Simulation summary

| Crystal | Symmetry | System | Method | Result |
|---|---|---|---|---|
| Hf2Sn | - | (001) film, about 14 Å thick, with Nb for the outermost Hf | DFT (PBEsol) | density of states within about 0.2 eV of the Fermi energy 1.353 states/eV per atom |
| L11 CuPt | R-3m | gallium substituting for copper (Ga_{Cu}), 1/16 substitution | hybrid DFT (HSE06) | density of states within about 0.4 eV of the Fermi energy 0.350 states/eV per atom |
| intermetallic Ta2Ni3Zn | P63/mmc | - | DFT (PBEsol) | C33 418.1 GPa; C44 81.72 GPa; Poisson's ratio from the Hill-averaged bulk and shear moduli 0.296; polycrystalline P-wave velocity 5.309 km s⁻¹; shear sound speed (polycrystalline) 2.856 km s⁻¹; Debye characteristic temperature from elastic data 404.9 K |
| calcium lanthanum zirconium oxide (CaLa2ZrO6) | R-3 | (10-10) surface, t_film = 5.2 Å | HISS+SOC | calculated E_gap 4.6 eV |